First-principles data

[r²SCAN] Mg3Cu4Ge4 in Immm: 400–700 nm absorption cross section per volume of a sphere in water in the small-particle limit = 14 μm²/μm³, 700–1350 nm absorption cross section per volume of a sphere in water in the small-particle limit = 5.7 μm²/μm³
[HSE06] triclinic C10H20N4O4S in P-1: theoretical minimum vertical gap between the valence and conduction bands = 4.54 eV, theoretical fundamental gap including spin–orbit effects = 4.53 eV
[r²SCAN] tetragonal Pd3La2GeSi4 in P-4m2: reflectance (λ = 450 nm) = 50 %, reflectance (λ = 550 nm) = 51 %, reflectance (λ = 633 nm) = 54 %, reflectance (λ = 650 nm) = 54 %
[r²SCAN] LaYAuSi3 in Fmmm: mean atomic volume = 21.2 Å3/atom
[r²SCAN] tetragonal Pd5MgTe in P4/mmm: reflectance (λ = 450 nm) = 58 %, reflectance (λ = 550 nm) = 62 %, reflectance (λ = 633 nm) = 66 %, reflectance (λ = 650 nm) = 68 %
[r²SCAN] EuMn2As2 in P-3m1: occupied As 4s band centre relative to E_F = -11.46 eV, electron occupation of the 4p subshell per arsenic atom = 4.2, occupied As 4p band centre relative to E_F = -3.36 eV
[r2SCAN+U+rVV10] quadruple perovskite MnBi2Cs4Cl12: magnetization M = 0.00 Bohr magnetons per atom
[r²SCAN] tetragonal MgLaCa14 in P4/mmm: density of states at the Fermi energy = 0.88 per eV per atom
[r2SCAN shifted to the HSE06 gap] tetragonal Gd4Si2O7S3 in I41/amd: threshold energy for direct absorption of 1 per micrometer = 3.59 eV, theoretical absorption onset relative to the band gap = 0.21 eV, threshold energy for direct absorption of 10 per micrometer = 4.49 eV, linear absorption coefficient (direct transitions, 589 nm) = 0.00 per μm, η_max of an ideal 0.5 μm thick solar cell (direct transitions only) = 0.9 %
[r²SCAN] cubic IrMnCrGe in F-43m, recoil-free γ-ray resonance absorption by iridium-193: δ(Ir) relative to metallic Ir = -0.35 mm/s, Ir quadrupole splitting = 0.00 mm/s
[r²SCAN] cubic Mg2AcCa in Fm-3m: unscreened intraband plasma energy = 3.79 eV, energy of the lowest plasmon mode = 6.56 eV, quasi-static Q_LSPR (−ε_1/ε_2) at 633 nm = 0.30, solar absorptivity of the opaque material = 40 %, daylight transmittance of a 10 nm film = 29 %, average imaginary part of the interband relative permittivity (800–2500 nm) = 27
[r²SCAN] monoclinic BiIn6Mg in C2/m: mean atomic volume = 28.7 Å3/atom
[HSE06] orthorhombic Bi3RbO4Br2 in Amm2: theoretical minimum vertical gap between the valence and conduction bands = 3.63 eV, theoretical fundamental gap including spin–orbit effects = 2.86 eV, theoretical lowest direct bandgap including spin-orbit interaction = 3.26 eV
[r²SCAN] trigonal Cd2Rb2Si2O7 in P-31m: E(VB) − E(VB−1) = 0.26 eV
[r²SCAN] Li2Mg3Au2Cd in P-4m2: mean Bader effective charge Q_B of Li = 0.84 e, mean Bader effective charge Q_B of Mg = 1.48 e, mean Bader effective charge Q_B of Au = -2.90 e, mean Bader effective charge Q_B of Cd = -0.34 e
[r²SCAN] Ti2Ta8Ru in C2/m: density of states at the Fermi energy = 1.16 per eV per atom
[r²SCAN] PdSi3P2 in P1: mean atomic volume = 17.2 Å3/atom
[r²SCAN] tetragonal Mn2NbZr in P4/mmm: logarithmic derivative of the magnetic moment with respect to volume = 1.19, bulk modulus (K) = 91.0 GPa
[HSE06] Cs2WI6 in Fm-3m: theoretical minimum vertical gap between the valence and conduction bands = 1.16 eV
[r²SCAN] orthorhombic Rh5Mg6 in Immm: distance between the nearest magnesium and rhodium atoms = 2.65 angstrom
[r²SCAN] ZnTiNb2O8 in P2: abs(C_Q) for Ti = 21.4 MHz, max. NQR freq. (Ti) = 4.41 MHz
[r²SCAN] rhombohedral Sn2Nb3Ta3 in R32: density of states at the Fermi energy including spin-orbit interaction = 1.42 per eV per atom
[r2SCAN+U+rVV10] triclinic NiClF3 in P1: magnetization M = 0.00 Bohr magnetons per atom
[r²SCAN] orthorhombic IrZr2CaO8 in Cmmm: largest sphere-integrated spin magnetisation = 1.04 μB